RuAl (Pm-3m), N at a vacancy trap on the Al sublattice | r2SCAN+rVV10 on rescaled r2SCAN geometries (remark: not checked against measurements; the lone vacancy reconstructs, with one Ru atom moved from its own site to a site of Al) | log₁₀ cv for 50% N trapping at 100 °C (cv in vacancies per host atom) -7.2 | log₁₀ cv for 50% N trapping at 400 °C (cv in vacancies per host atom) -4.1 | log₁₀ cv for 50% N trapping at 800 °C (cv in vacancies per host atom) -2.7
Ni (Fm-3m), N bound to a monovacancy, ferromagnetic | RPBE (remark: not checked against measurements) | log₁₀ cv for 50% N trapping at 100 °C (cv in vacancies per host atom) -6.1 | log₁₀ cv for 50% N trapping at 400 °C (cv in vacancies per host atom) -3.7 | log₁₀ cv for 50% N trapping at 800 °C (cv in vacancies per host atom) -2.6
TiAl (P4/mmm), N at a vacancy trap on the Al sublattice | r2SCAN (remark: not checked against measurements; run without spin, though r2SCAN would give the crystal moments) | log₁₀ cv for 50% N trapping at 100 °C (cv in vacancies per host atom) -11.3 | log₁₀ cv for 50% N trapping at 400 °C (cv in vacancies per host atom) -6.5 | log₁₀ cv for 50% N trapping at 800 °C (cv in vacancies per host atom) -4.3
TaC (Fm-3m), N at a vacancy trap on the Ta sublattice | RPBE on rescaled r2SCAN geometries (remark: not checked against measurements) | log₁₀ cv for 50% N trapping at 100 °C (cv in vacancies per host atom) -40.2 | log₁₀ cv for 50% N trapping at 400 °C (cv in vacancies per host atom) -22.9 | log₁₀ cv for 50% N trapping at 800 °C (cv in vacancies per host atom) -14.8
PtAl2 (Fm-3m), N at a vacancy trap on the Al sublattice | r2SCAN (remark: not checked against measurements; a lower, broken-up form of the interstitial isn't counted) | log₁₀ cv for 50% N trapping at 100 °C (cv in vacancies per host atom) -12.7 | log₁₀ cv for 50% N trapping at 400 °C (cv in vacancies per host atom) -7.2 | log₁₀ cv for 50% N trapping at 800 °C (cv in vacancies per host atom) -4.7
Ru (P63/mmc), N bound to a monovacancy | PBEsol on rescaled r2SCAN geometries (remark: not checked against measurements) | log₁₀ cv for 50% N trapping at 100 °C (cv in vacancies per host atom) -17.6 | log₁₀ cv for 50% N trapping at 400 °C (cv in vacancies per host atom) -9.9 | log₁₀ cv for 50% N trapping at 800 °C (cv in vacancies per host atom) -6.4
TiSi (Pnma), N at a vacancy trap on the Ti sublattice | r2SCAN+rVV10 on rescaled r2SCAN geometries (remark: not checked against measurements) | log₁₀ cv for 50% N trapping at 100 °C (cv in vacancies per host atom) -9.6 | log₁₀ cv for 50% N trapping at 400 °C (cv in vacancies per host atom) -5.3 | log₁₀ cv for 50% N trapping at 800 °C (cv in vacancies per host atom) -3.4
Ir (Fm-3m), N bound to a monovacancy | PBEsol on rescaled r2SCAN geometries (remark: not checked against measurements) | log₁₀ cv for 50% N trapping at 100 °C (cv in vacancies per host atom) -14.7 | log₁₀ cv for 50% N trapping at 400 °C (cv in vacancies per host atom) -8.6 | log₁₀ cv for 50% N trapping at 800 °C (cv in vacancies per host atom) -5.8
NiAl (Pm-3m), N at a vacancy trap on the Al sublattice | RPBE on rescaled r2SCAN geometries (remark: not checked against measurements; the lone vacancy reconstructs, with one Ni atom moved from its own site to a site of Al) | log₁₀ cv for 50% N trapping at 100 °C (cv in vacancies per host atom) -14.6 | log₁₀ cv for 50% N trapping at 400 °C (cv in vacancies per host atom) -8.1 | log₁₀ cv for 50% N trapping at 800 °C (cv in vacancies per host atom) -5.1
OsAl (Pm-3m), N at a vacancy trap on the Al sublattice | r2SCAN (remark: not checked against measurements; the lone vacancy reconstructs, with one Os atom moved from its own site to a site of Al) | log₁₀ cv for 50% N trapping at 100 °C (cv in vacancies per host atom) -11.0 | log₁₀ cv for 50% N trapping at 400 °C (cv in vacancies per host atom) -6.2 | log₁₀ cv for 50% N trapping at 800 °C (cv in vacancies per host atom) -4.0
TiAl3 (I4/mmm), N at a vacancy trap on the Al sublattice, the lowest of the inequivalent Al sites | r2SCAN (remark: not checked against measurements) | log₁₀ cv for 50% N trapping at 100 °C (cv in vacancies per host atom) -15.0 | log₁₀ cv for 50% N trapping at 400 °C (cv in vacancies per host atom) -8.7 | log₁₀ cv for 50% N trapping at 800 °C (cv in vacancies per host atom) -5.7
Mo (Im-3m), N trapped at a vacancy | RPBE on rescaled r2SCAN geometries (remark: not checked against measurements) | log₁₀ cv for 50% N trapping at 100 °C (cv in vacancies per host atom) -25.1 | log₁₀ cv for 50% N trapping at 400 °C (cv in vacancies per host atom) -14.0 | log₁₀ cv for 50% N trapping at 800 °C (cv in vacancies per host atom) -8.9